- pristine Cu(111), surface Cu atom (bonded to 9 Cu, and to Hf of the adsorbate; 0.1 Å above the adsorbate-free surface's top heavy atom) beside intact adsorbed Hf(NEtMe)4, adsorbed at a surface density of 0.67 × 10¹⁴ per cm²: r2SCAN on r2SCAN+rVV10 geometries Bader atomic charge q(Cu) in the electronic ground state -0.10 e, q_Bader(Cu) with the core hole (hole charge included) 0.38 e
- SiC (P63mc), interstitial Cu at the stacking fault (4,1) on (0001), 4H polytype, Zhdanov numbers counted towards the Si face, charge +1: r2SCAN (VASP) Cu Bader charge (lowest site near the fault's middle) 0.3 e, shortest Cu-C distance on the lowest site near the fault's middle 1.962 angstrom
- pristine W(110), Cu atom (in C5H7CuO2; bonded to 2 O, and to 2 W of the surface) of the adsorbed product of the step Cu(acac)2 → Cu(acac)* + acac*, adsorbed at a surface density of 0.88 × 10¹⁴ per cm²: r2SCAN on r2SCAN+rVV10 geometries (remark: the product may have lower forms) Bader atomic charge q(Cu) in the electronic ground state 0.37 e, q_Bader(Cu) with the core hole (hole charge included) 0.81 e, number of electrons gained by the adsorbate on core-hole formation from Bader analysis, which overestimates the charge transfer 0.71
- cubic cobalt disilicide (CoSi2) (No. 225), Cu_i diffusion: r2SCAN meta-GGA QTAIM charge of Cu in the ground-state configuration -0.89 e
- orthorhombic zirconium disilicide (ZrSi2) (No. 63), copper diffusion via vacancies, Si-site substitution with a V_Si partner, c < a < b setting: r2SCAN meta-GGA net Bader charge of the Cu atom in the transition state -0.55 e, magnetic moment of Cu at the transition state 0 μ_B, V_rel (saddle point) -0.7 Å^3, minimum Cu-Si distance at the transition state 2.24 angstrom, minimum Cu-Zr distance at the transition state 2.72 angstrom